Computed values

tetragonal Sr$_{4}$CaTe$_{5}$ (I4/mmm) was studied in r2SCAN+rVV10 and r2SCAN, where its strongest IR peak position equals 129 cm-1, its band strength A of the most intense IR absorption equals 681 km/mol, its total IR intensity equals 1802 km/mol and its largest ω$_{LO}$ among the polar modes equals 194 cm-1.

SrGeTeO6 (P-31c) was studied in r2SCAN meta-GGA, where its strongest IR peak position equals 527 cm-1, its band strength A of the most intense IR absorption equals 2174 km/mol, its total IR intensity equals 5324 km/mol and its largest ω$_{LO}$ among the polar modes equals 740 cm-1.

monoclinic Sr$_{2}$CaWO$_{6}$ (P2$_{1}$/c) was studied in r2SCAN meta-GGA, where its strongest IR peak position equals 568 cm-1, its band strength A of the most intense IR absorption equals 1267 km/mol, its total IR intensity equals 10161 km/mol and its largest ω$_{LO}$ among the polar modes equals 729 cm-1.

Within r2SCAN meta-GGA, monoclinic Hf$_{2}$(AsO$_{4}$)$_{2}$(SO$_{4}$) (Cc) is found to have a strongest IR peak position of 862 cm-1, a band strength A of the most intense IR absorption of 2042 km/mol, a total IR intensity of 17105 km/mol and a largest ω$_{LO}$ among the polar modes of 1227 cm-1.